Simulation summary

As-site-doped GaAs (F-43m) with 6.9×10²⁰ Se atoms per cm³ (3.12% of that sublattice), periodically repeated neutral dopants, lattice constants fixed at the undoped r2SCAN values, no SOC; DFT-r2SCAN (remark: not checked against measurements); Fermi level above the conduction band edge (undoped host with as many electrons in rigid bands): 0.747 eV; density of states at the Fermi level (undoped host with as many electrons in rigid bands): 3.3e+21 per eV per cm³
InGaZnO4 (space group R3m) doped with 3.1×10²¹ cm⁻³ Ta on 25% of the Zn sites, Ga and Zn ordered into separate layers, periodic C1h impurity centers in the neutral charge state, lattice vectors from r2SCAN before doping, SOC off; LAK on r2SCAN geometries (remark: not checked against measurements; another form is close in energy, and other methods may prefer it; the Fermi level is uncertain); Fermi level above the conduction band edge: 2.504 eV
ZnO (P63mc) with H on 2.08% of the O sites (8.8×10²⁰ cm⁻³), periodic array of neutral dopants, at the undoped r2SCAN lattice, site symmetry 3m, no spin-orbit coupling; DFT-r2SCAN (remark: not checked against measurements; another form is close in energy, and other methods may prefer it); Fermi level above the conduction band edge: 0.900 eV
ZnO:Al (P6_3mc, N_Al = 8.8×10²⁰ cm⁻³, substitutional on 2.08% of the Zn sublattice), periodically repeated neutral dopants, lattice constants fixed at the undoped r2SCAN values, no SOC; DFT-r2SCAN (remark: not checked against measurements); Fermi level above the conduction band edge: 1.053 eV
2H-MoSe2 (P63/mmc) with Br on 1.56% of the Se sites (5.0×10²⁰ cm⁻³), bulk layered crystal, periodic array of neutral dopants, at the undoped r2SCAN+rVV10 lattice, no spin-orbit coupling; r2SCAN on r2SCAN+rVV10 geometries (remark: not checked against measurements; the sampled k-points may miss some valleys); Fermi level above the conduction band edge (undoped host with as many electrons in jellium): 0.110 eV
InGaZnO4 (space group R3m) doped with 3.1×10²¹ cm⁻³ Si on 25% of the In sites, layered Ga/Zn ordering, periodically repeated neutral impurities, r2SCAN lattice of the pure host crystal, spin-orbit coupling not included; TASK on r2SCAN geometries (remark: not checked against measurements); Fermi level above the conduction band edge (undoped host with as many electrons in rigid bands): 1.899 eV; density of states at the Fermi level (undoped host with as many electrons in rigid bands): 3.3e+21 per eV per cm³
InGaZnO4 (space group R3m) doped with 3.1×10²¹ cm⁻³ Ge on 25% of the Zn sites, layered Ga/Zn ordering, periodically repeated neutral impurities, r2SCAN lattice of the pure host crystal, spin-orbit coupling not included; HSE06 on r2SCAN geometries (remark: not checked against measurements); Fermi level above the conduction band edge (undoped host with as many electrons in rigid bands): 2.748 eV; density of states at the Fermi level (undoped host with as many electrons in rigid bands): 5.3e+21 per eV per cm³
Ge-site-doped SiGe (F-43m) with 2.2×10²⁰ Sb atoms per cm³ (0.926% of that sublattice), ordered-alloy model without spin-orbit coupling, periodic arrangement of neutral dopant atoms, undoped bulk r2SCAN cell dimensions; LAK on r2SCAN geometries (remark: not checked against measurements); Fermi level above the conduction band edge (undoped host with as many electrons in jellium): 0.103 eV
F-doped SnO2 (P42/mnm, 1.56% of O sites substituted, 8.6×10²⁰ cm⁻³), periodically repeated neutral dopants, lattice constants fixed at the undoped r2SCAN values, no SOC; TASK on r2SCAN geometries (remark: not checked against measurements); Fermi level above the conduction band edge (undoped host with as many electrons in jellium): 1.040 eV
GaN:Si (P6_3mc, N_Si = 9.2×10²⁰ cm⁻³, substitutional on 2.08% of the Ga sublattice), periodically repeated neutral dopants, lattice constants fixed at the undoped r2SCAN values, no SOC; TASK on r2SCAN geometries (remark: not checked against measurements); Fermi level above the conduction band edge (undoped host with as many electrons in rigid bands): 1.155 eV; density of states at the Fermi level (undoped host with as many electrons in rigid bands): 1.6e+21 per eV per cm³
Ge-site-doped SiGe (F-43m) with 7.3×10²⁰ Sb atoms per cm³ (3.12% of that sublattice), ordered-alloy model without spin-orbit coupling, periodic arrangement of neutral dopant atoms, undoped bulk r2SCAN cell dimensions; TASK on r2SCAN geometries (remark: not checked against measurements); Fermi level above the conduction band edge: 0.230 eV
4H-SiC (P63mc) with P on 0.781% of the C sites (3.8×10²⁰ cm⁻³), periodic array of neutral dopants, site beside 4 Si (quasi-cubic), at the undoped r2SCAN lattice, site symmetry 3m, no spin-orbit coupling; TASK on r2SCAN geometries (remark: not checked against measurements; another form is close in energy, and other methods may prefer it); Fermi level above the conduction band edge (undoped host with as many electrons in rigid bands): 0.245 eV; density of states at the Fermi level (undoped host with as many electrons in rigid bands): 3e+21 per eV per cm³
Zn-site-doped ZnO (P63mc, [Zr]/([Zr]+[Zn]) = 6.25%, N_Zr = 2.6×10²¹ cm⁻³), periodically repeated neutral dopants, lattice constants fixed at the undoped r2SCAN values, no SOC; LAK on r2SCAN geometries (remark: not checked against measurements); Fermi level above the conduction band edge: 2.245 eV
Sb-doped Si (Fd-3m, 9.2×10²⁰ cm⁻³, 1.85 at.% substitutional Sb), periodically repeated neutral dopants, lattice constants fixed at the undoped r2SCAN values, no SOC; LAK on r2SCAN geometries (remark: not checked against measurements); Fermi level above the conduction band edge (undoped host with as many electrons in rigid bands): 0.255 eV; density of states at the Fermi level (undoped host with as many electrons in rigid bands): 6.6e+21 per eV per cm³
InGaZnO4:Sn (R3m) at a doping concentration of 7.7×10²⁰ cm⁻³ (6.25% of In replaced), layered Ga/Zn ordering, periodically repeated neutral impurities, r2SCAN lattice of the pure host crystal, spin-orbit coupling not included; DFT-r2SCAN (remark: not checked against measurements); Fermi level above the conduction band edge: 0.993 eV
tellurium-doped Si3Ge (P-4m2) containing 7.5×10²⁰ cm⁻³ of substitutional Te_Si (2.08% of that sublattice), ordered alloy, periodic array of neutral dopants, site beside 2 Si and 2 Ge, at the undoped r2SCAN lattice, site symmetry mm2, no spin-orbit coupling; HSE06 on r2SCAN geometries (remark: not checked against measurements; another form is close in energy, and other methods may prefer it; the sampled k-points may miss some valleys); Fermi level above the conduction band edge (undoped host with as many electrons in jellium): 0.566 eV
InGaZnO4 (space group R3m) doped with 1.4×10²¹ cm⁻³ Al on 11.1% of the Zn sites, layered Ga/Zn ordering, periodically repeated neutral impurities, r2SCAN lattice of the pure host crystal, spin-orbit coupling not included; LAK on r2SCAN geometries (remark: not checked against measurements); Fermi level above the conduction band edge (undoped host with as many electrons in rigid bands): 1.309 eV; density of states at the Fermi level (undoped host with as many electrons in rigid bands): 2.1e+21 per eV per cm³
Zn-site-doped ZnO (P63mc, [Sc]/([Sc]+[Zn]) = 2.78%, N_Sc = 1.2×10²¹ cm⁻³), periodically repeated neutral dopants, lattice constants fixed at the undoped r2SCAN values, no SOC; DFT-r2SCAN (remark: not checked against measurements); Fermi level above the conduction band edge (undoped host with as many electrons in jellium): 1.222 eV
InGaZnO4:Ge (R3m) at a doping concentration of 7.7×10²⁰ cm⁻³ (6.25% of Zn replaced), layered Ga/Zn ordering, periodically repeated neutral impurities, r2SCAN lattice of the pure host crystal, spin-orbit coupling not included; TASK on r2SCAN geometries (remark: not checked against measurements); Fermi level above the conduction band edge (undoped host with as many electrons in rigid bands): 1.326 eV; density of states at the Fermi level (undoped host with as many electrons in rigid bands): 2.2e+21 per eV per cm³
Ga-site-doped GaAs (F-43m) with 8.1×10²⁰ Sn atoms per cm³ (3.7% of that sublattice), periodically repeated neutral dopants, lattice constants fixed at the undoped r2SCAN values, no SOC; HSE06 on r2SCAN geometries (remark: not checked against measurements; the sampled k-points may miss some valleys); Fermi level above the conduction band edge: 0.783 eV
GaN:Ge (P6_3mc, N_Ge = 9.2×10²⁰ cm⁻³, substitutional on 2.08% of the Ga sublattice), periodically repeated neutral dopants, lattice constants fixed at the undoped r2SCAN values, no SOC; TASK on r2SCAN geometries (remark: not checked against measurements); Fermi level above the conduction band edge (undoped host with as many electrons in rigid bands): 1.155 eV; density of states at the Fermi level (undoped host with as many electrons in rigid bands): 1.6e+21 per eV per cm³
Sb-doped Ge (Fd-3m, 3.4×10²⁰ cm⁻³, 0.781 at.% substitutional Sb), periodic arrangement of neutral dopant atoms, undoped bulk r2SCAN cell dimensions, without spin-orbit coupling, E_CBM evaluated at L; HSE06 on r2SCAN geometries (remark: not checked against measurements; the sampled k-points may miss some valleys); Fermi level above the conduction band edge (undoped host with as many electrons in jellium): 0.295 eV
heavily tin-doped InAs (F-43m, 1.1×10²¹ dopant atoms/cm³ on 6.25% of the indium sites), periodically repeated neutral impurity, at the pure host's r2SCAN+rVV10 lattice constants, SOC not included; LAK on r2SCAN geometries (remark: not checked against measurements); Fermi level above the conduction band edge (undoped host with as many electrons in rigid bands): 1.318 eV; density of states at the Fermi level (undoped host with as many electrons in rigid bands): 5.4e+21 per eV per cm³
P-4m2 phase of Si3Ge in which antimony substitutes for 12.5% of the germanium atoms (1.5×10²¹ dopants per cm³), ordered-alloy model without spin-orbit coupling, periodic arrangement of neutral dopant atoms, undoped bulk r2SCAN cell dimensions; DFT-r2SCAN (remark: not checked against measurements; the sampled k-points may miss some valleys); Fermi level above the conduction band edge: 0.612 eV
cubic In2O3 (space group Ia-3) in which Sn replaces 3.12% of the In atoms (9.5×10²⁰ cm⁻³), r2SCAN cell dimensions of the dopant-free crystal, periodic neutral dopants on 6-coordinate sites with O ligands, local point group -3, spin-orbit effects excluded; TASK on r2SCAN geometries (remark: not checked against measurements; another form is close in energy, and other methods may prefer it); Fermi level above the conduction band edge: 1.105 eV
F-substituted SnO2 (P42/mnm, O-site dopant fraction x = 3.12%, N_F = 1.7×10²¹ cm⁻³), periodically repeated neutral dopants, lattice constants fixed at the undoped r2SCAN values, no SOC; TASK on r2SCAN geometries (remark: not checked against measurements); Fermi level above the conduction band edge (undoped host with as many electrons in jellium): 1.505 eV
cubic In2O3 (space group Ia-3) in which Sn replaces 1.56% of the In atoms (4.8×10²⁰ cm⁻³), r2SCAN cell dimensions of the dopant-free crystal, periodic neutral dopants on 6-coordinate sites with O ligands, local point group -3, spin-orbit effects excluded; TASK on r2SCAN geometries (remark: not checked against measurements; another form is close in energy, and other methods may prefer it); Fermi level above the conduction band edge (undoped host with as many electrons in jellium): 0.761 eV
InGaZnO4 (R3m) with Zr on 25% of the Zn sites (3.1×10²¹ cm⁻³), crystal with Ga and Zn in separate layers, periodic array of neutral dopants, at the undoped r2SCAN lattice, no spin-orbit coupling; DFT-r2SCAN (remark: not checked against measurements); Fermi level above the conduction band edge (undoped host with as many electrons in jellium): 2.722 eV
β-Ga2O3:Ge (C2/m) with [Ge] = 3.2×10²¹ cm⁻³ (8.33% of the Ga sites), periodic neutral impurity centers of C1h symmetry, 4 O in the first coordination shell, pristine r2SCAN lattice vectors, non-SOC calculation; DFT-r2SCAN (remark: not checked against measurements; another form is close in energy, and other methods may prefer it; the Fermi level is uncertain); Fermi level above the conduction band edge: 1.845 eV
heavily niobium-doped In2O3 (Ia-3) with 6.25% indium-site substitution (1.9×10²¹ cm⁻³), r2SCAN cell dimensions of the dopant-free crystal, periodic neutral dopants on 6-coordinate sites with O ligands, local point group 2, spin-orbit effects excluded; TASK on r2SCAN geometries (remark: not checked against measurements; another form is close in energy, and other methods may prefer it); Fermi level above the conduction band edge (undoped host with as many electrons in jellium): 1.611 eV
In-site-doped InAs (F-43m) with 5.6×10²⁰ Ge atoms per cm³ (3.12% of that sublattice), periodically repeated neutral impurity, at the pure host's r2SCAN+rVV10 lattice constants, SOC not included; DFT-r2SCAN (remark: not checked against measurements); Fermi level above the conduction band edge (undoped host with as many electrons in rigid bands): 1.313 eV; density of states at the Fermi level (undoped host with as many electrons in rigid bands): 3.1e+21 per eV per cm³
Si3Ge (P-4m2) with P on 2.08% of the Si sites (7.5×10²⁰ cm⁻³), ordered alloy, periodic array of neutral dopants, site beside 4 Si, at the undoped r2SCAN lattice, site symmetry -42m, no spin-orbit coupling; TASK on r2SCAN geometries (remark: not checked against measurements; another form is close in energy, and other methods may prefer it; the sampled k-points may miss some valleys); Fermi level above the conduction band edge (undoped host with as many electrons in jellium): 0.466 eV